Computed values

[RPBE//r2SCAN+rVV10] initially bare TiN(100), after adsorbing 16.8 Cl per nm², reaction Cl(g) → Cl(surface), 0.71 nm² cell (remark: not checked against measurements; a rebuilt layer, which a real surface needn't reach; the slab may be too thin): integral reaction energy at this coverage, averaged from zero coverage = -2.56 eV
[RPA@PBEsol//r2SCAN+rVV10] InP(110) slab, initially bare, with H surface coverage of 10.9 atoms per square nanometre, reaction 1/2 H2(g) → H(surface), 1.47 nm² cell (remark: r2SCAN+rVV10 missed its lab check on metals; a rebuilt layer, which a real surface needn't reach): integral reaction energy at this coverage, averaged from zero coverage = 0.01 eV
[rev-vdW-DF2//r2SCAN+rVV10] hydroxylated anatase TiO2 (001) slab, 4.7 terminal OH per nm², 3.1 OH per nm² replaced by Br, reaction OH(surface) + HBr(g) → Br(surface) + H2O(g), 1.28 nm² cell (remark: not checked against measurements): integral reaction energy at this coverage, averaged from zero coverage = -0.06 eV, mean energy of reaction for raising the coverage from 1.6 per nm² to this value = -0.04 eV
[HSE06//r2SCAN+rVV10] NH2/NH3-terminated AlN(0001) (3:1, one ligand on every top Al) after NH2-to-Br exchange at 3.0 sites/nm², reaction NH2(surface) + 1/2 Br2(g) → Br(surface) + 1/2 N2(g) + H2(g), 1.00 nm² cell (remark: not checked against measurements; a rebuilt layer, which a real surface needn't reach; the polar slab has an unscreened field): integral reaction energy at this coverage, averaged from zero coverage = -0.38 eV